Task: estimate the scalar-relativistic PBE0 result for an isolated Au⁰–Bi⁰ atom pair (lowest electronic state found, relative to the separate atoms) (remark: not checked against measurements).
Answer: pair interaction energy at an interatomic distance of 0.45 Å 8431.8 eV, pair interaction energy at an interatomic distance of 0.5 Å 5893.6 eV, pair interaction energy at an interatomic distance of 0.6 Å 3136.2 eV, pair interaction energy at an interatomic distance of 0.7 Å 1791.8 eV, pair interaction energy at an interatomic distance of 0.8 Å 1062.8 eV and pair interaction energy at an interatomic distance of 0.9 Å 651.7 eV

Task: estimate the HSE result for As_Hf in monoclinic HfO2 (#14) (in its lowest form at each charge) (remark: not checked against measurements).
Answer: (1-/1+) defect level above the top of the valence band 2.33 eV, pressure coefficient of ε(+1/-1) − EV 32 meV/GPa and pressure coefficient of EC − ε(+1/-1) -32 meV/GPa

Q: What does rev-vdW-DF2 give for Mo(cyclo-CCHCHCHCHCH)* → Mo* + cyclo-CCHCHCHCHCH* on Mo(321) (remark: this method puts whole depositions too far uphill)?
A: The reaction energy at infinite separation of the adsorbed species is 0.31 eV.

Task: estimate the ωB97M-V/SMD//B3LYP-D4 with 12 explicit outer waters result for aqueous [Au(SO4)(H2O)3]⁺ (square planar, singlet, ligand bound by 1 sulfuryl O; ligand, in any protonation state: sulfate).
Answer: combined IAO charge of all outer-sphere H2O molecules 0.70 e

Task: estimate the ωB97X-D3(BJ) result for gaseous MoCp(CO)(NO)⁺ (doublet, cation of: carbonyl(cyclopentadienyl)(nitrosyl)molybdenum).
Answer: shortest centre–ligand Mo–C bond distance 2.108 Å, longest center-to-ligand Mo–C distance 2.360 Å, distance between the molybdenum and nitrogen atoms 1.799 Å, C–Mo–Cp(centroid) 119 degrees, bond angle ∠(C–Mo–N) 90 degrees and Cp(centroid)–Mo–N angle 122 degrees

Task: estimate the r²SCAN result for Al0.67Sc0.33N in the flat-layer P6_3/mmc-type hexagonal structure (planarity imposed), with Ca on 2.08% and Hf on 2.08% of cation sites (stress-free, one quasi-random Al30Sc16HfCaN48 cell) (remark: not checked against measurements).
Answer: energy relative to the wurtzite phase 80.0 meV per formula unit

Q: What does harmonic transition-state theory on rev-vdW-DF2 give for Al–N(CH3)2 bond scission in Al(N(CH3)2)2F* yielding Al(N(CH3)2)F* and N(CH3)2* on the Al/Ir-terminated IrAl(110) slab (remark: this method missed its lab check on barriers)?
A: The log10(kf/s⁻¹) at 200 °C is 4.9, the log10(kf/s⁻¹) at 300 °C is 6.4, the log10(kf/s⁻¹) at 400 °C is 7.5, the 300 °C reverse rate constant per site at unit coverages, log10(k/s⁻¹) is 7.0 and the log10 of the reaction probability per gas-surface collision at 300 °C is 0.0.

Q: What does transition-state theory on rev-vdW-DF2//r2SCAN+rVV10 (no better than guessing on published processes) give for the initial uptake of tetrakis(dimethylamido)hafnium after the inhibitor acetic acid (100 Pa; a layer with a one-molecule gap in each cell wherever it stays, which leaves SiOCH with none) on clean W(110) vs. SiOCH modelled as methylated a-SiO2 with 2.8 Si-CH3/nm² and 1.4 OH/nm² (precursor at 10 Pa) (remark: this method missed its lab check on sticking probabilities; first steps on ideal surfaces, not a film's selectivity; one patch of a glass that a learned potential made; the slab may have a lower form; this approach missed its lab check on selectivity; uptake on SiOCH may be too high; uptake on W(110) is rough)?
A: The lg of the substrate-to-substrate uptake rate ratio, W(110) divided by SiOCH, T = 150 °C is -32.1, the lg of the substrate-to-substrate uptake rate ratio, W(110) divided by SiOCH, T = 250 °C is -28.0 and the lg of the substrate-to-substrate uptake rate ratio, W(110) divided by SiOCH, T = 350 °C is -25.2.

Q: What does DD-RSH-CAM give for Sb_Ga in zinc-blende GaP (remark: a charge may not be stable)?
A: The (1-/0) defect level above the top of the valence band is 2.23 eV and the (1-/0) defect level below the bottom of the conduction band is 0.08 eV.

Task: estimate the GGA-PBEsol result for the band of the antisymmetric stretch of H bonded to two Si (one mode per cell) at the reacting site after the step H* + H* → H2(g) (with both atoms from the first of two neighbouring top atoms that aren't dimerised (SiH-H and SiH-H); each site atom also has an outer H) on H-covered Ge(001)-2×1, with its top layer of Si (2.6 nm² cell) (remark: not checked against measurements; the product may have lower forms).
Answer: infrared band strength per cell for out-of-plane polarisation 2.5 km/mol

Q: What does r²SCAN give for a Zn atom (bonded to 4 O; 3.97 Å from the defect) at an O vacancy (charge 0; the missing O was bonded to 1 In, 1 Ga and 1 Zn; nearest metals Ga at 1.6 Å, Zn at 1.6 Å, In at 2.0 Å, In at 3.5 Å and Ga at 3.6 Å) in amorphous oxide with a metal composition of In:Ga:Zn = 2:1:2 (remark: not checked against measurements; a learned potential made the glass; with the core hole its sign may differ)?
A: The initial-state zinc 1s core-electron binding energy minus its mean value in the film without defects is 0.09 eV and the initial-state chemical shift of the Zn 1s XPS binding energy from the same atom's defect-free value is -0.02 eV.

Task: estimate the ωB97X-D3(BJ) result for gaseous Al(OH2)⁺ (singlet, cation of: aquaaluminium).
Answer: harmonic vibrational wavenumber (mode 1 of 6, in increasing order) 322 cm^-1, harmonic vibrational wavenumber (mode 2 of 6, in increasing order) 360 cm^-1, harmonic vibrational wavenumber (mode 3 of 6, in increasing order) 498 cm^-1, harmonic vibrational wavenumber (mode 4 of 6, in increasing order) 1643 cm^-1, harmonic vibrational wavenumber (mode 5 of 6, in increasing order) 3730 cm^-1 and harmonic vibrational wavenumber (mode 6 of 6, in increasing order) 3815 cm^-1